Calculated properties

formula; space group; system; functional; remark; surface energy [J/m²]
Sr₂Zn₃Sn₆; Cmcm; (151) face; DFT-r2SCAN; -; 0.6
diiron silicide; P-3m1; (10-10) face; DFT-r2SCAN; -; 2.2
HfMoP; P-62m; (20-21) surface; DFT-r2SCAN; -; 2.4
PbTi(BO₃)₂; R-3; (0001) face; r2SCAN+rVV10; may be polar; 1.7
Sc3ZnGa2; P-3m1; (11-20) surface; DFT-r2SCAN; -; 1.4
CaCd₂As₂; P-3m1; (10-11) face; r2SCAN+rVV10; -; 0.6
LiHoPd₆O₈; Pm-3; (110) face; r2SCAN+rVV10; -; 1.8
LiZnP; F-43m; (331) surface; DFT-r2SCAN; -; 0.7
strontium oxyorthosilicate; I4/mcm; (101) face; DFT-r2SCAN; -; 1.0
CdZnMnTe3; Imm2; (001) surface; DFT-r2SCAN; -; 0.4
TiMnSn₄; P6₂22; (10-10) face; DFT-r2SCAN; -; 0.8
Y₄Mg₃Tl; R-3m; (11-20) face; DFT-r2SCAN; -; 1.0
dimorphite (tetraarsenic trisulfide); Pnma; (100) face; r2SCAN+D4; -; 0.1
pyrochlore LHO; Fd-3m; (111) face; DFT-r2SCAN; -; 1.2
L21 Co₂FeAl; -; (111) face; DFT-r2SCAN; -; 3.0
Ir₂Si₃; R-3c; (11-23) face, another cut; DFT-r2SCAN; -; 1.4